Computed values

DFT-PBEsol gives SnHfO4 (P-421m) (+3% uniaxial strain along [110]) a conduction-band effective mass of 0.38 m_0.

PBE+rVV10L predicts that ordered W₀.₅Mo₀.₅SeTe (P6̄m2, hexagonal) (+2.25% uniaxial strain along [1-100]) has a conduction-band effective mass of 0.48 m_0.

DFT (LDA) gives ordered Sn₀.₁Si₀.₄Ge₀.₅ (I4̄, tetragonal) (+0.8% uniaxial strain along [001]) a conduction-band effective mass of 0.25 m_0.

PBE+D4 gives CsP₂BiSe₆ (P2₁, monoclinic) a conduction-band effective mass of 1.25 m_0.

LAK gives ordered NaTa₀.₅Nb₀.₅O₃ (Pmm2, orthorhombic) (at 6 GPa) (remark: doubtful) a conduction-band effective mass of 0.48 m_0.

vdW-DF-C09 predicts that ordered Sn₀.₅Ge₀.₅N (Ima2, orthorhombic) (-1.5% biaxial strain in the (001) plane) has a conduction-band effective mass of 0.25 m_0.

PW91 predicts that TiGeO4 (Pmmm) (+2% uniaxial strain along [100]) has a conduction-band effective mass of 0.43 m_0.

RPBE gives BaAl₂ZrO₆ (R32, rhombohedral) a conduction-band effective mass of 0.91 m_0.

DFT-PBEsol gives a sheet of ordered WSe₁.₅Te₀.₅ a conduction-band effective mass of 0.39 m_0.

RPBE predicts that Li6NbAsO8 (P2) (+1% uniaxial strain along [010]) has a conduction-band effective mass of 1.48 m_0.

DFT-r2SCAN gives ordered Hf₀.₅Zr₀.₅O₂ (Pc, monoclinic) (at 3 GPa) a conduction-band effective mass of 1.50 m_0.

LAK gives ordered W₀.₅Mo₀.₅S₁.₅Se₀.₅ (P3m1, trigonal) (+2.4% biaxial strain in the (0001) plane, other dimensions held) a conduction-band effective mass of 0.40 m_0.

PW91 predicts that CuPt-ordered InAlP2 (R3m) has a conduction-band effective mass of 0.32 m_0.

PBE+D3(BJ) predicts that CdCl₂ (R3̄m, rhombohedral) (+3% biaxial strain in the (0001) plane) has a conduction-band effective mass of 0.37 m_0.

In the lab, unstrained In2O3 (Ia-3) shows an electron mass of 0.3 m_e (density-of-states). DFT-PBE gives Rh2O3(II)-type In₂O₃ (-1% biaxial strain in the (100) plane) a conduction-band effective mass of 0.13 m_0.

DFT-PBE gives BaCaOS (R3m, rhombohedral) a conduction-band effective mass of 0.52 m_0.